antimonselite (antimony(III) selenide), In_{Sb} center, on the 4c site with 5 Se neighbours at a mean 2.84 Å; DD-RSH-CAM; nearest-neighbour distance dNN of In (neighbour: Se), charge 0: 2.60 Å; off-center displacement of In (charge state 0): 0.43 Å; nearest-neighbour distance dNN of In (neighbour: Se), charge -2: 2.93 Å; off-center displacement of In (charge state -2): 0.46 Å